MoCl4* + SiI3* → MoCl3* + SiClI3* on the Si-terminated hexagonal MoSi2(10-11) surface by optB88-vdW//rev-vdW-DF2 (remark: the same calculation in rev-vdW-DF2 missed its lab check; the surface itself rearranges; an adsorbate has partly split; a lower path, on which other bonds change too, may exist) -> activation energy relative to the separately adsorbed reactants 1.44 eV
gaseous WOCl4(PMe3), name: tetrachlorooxo(trimethylphosphine)tungsten by binary-encounter-Bethe (BEB) theory on G0W0 levels//ωB97X-D3(BJ) (remark: not checked against measurements) -> ionization rate constant Kiz for Maxwellian electrons at Te = 2 eV 7.5e-16 m³/s, ionization rate constant Kiz for Maxwellian electrons at Te = 3 eV 6.6e-15 m³/s, ionization rate constant Kiz for Maxwellian electrons at Te = 5 eV 4.5e-14 m³/s, ionization rate constant Kiz for Maxwellian electrons at Te = 10 eV 2.4e-13 m³/s